Simulation summary

compound, space group, method, remark, magnetic moment [μB/atom]
Zn2SbI, #115, r2SCAN+rVV10, -, 0.00
KTi3TaO9, Pmn21, DFT-r2SCAN, -, 0.00
Ti3AlO, #221, DFT-r2SCAN, the magnetic order is undecided, 0.28
KThNbO5, #129, DFT-r2SCAN, -, 0.00
Co8S9Cl60, #3, DFT-r2SCAN, -, 0.00
LuGa5, #65, DFT-r2SCAN, -, 0.00
Mg3Pt2Be3, R-3m, DFT-r2SCAN, -, 0.00
YNi, #63, DFT-r2SCAN, -, 0.00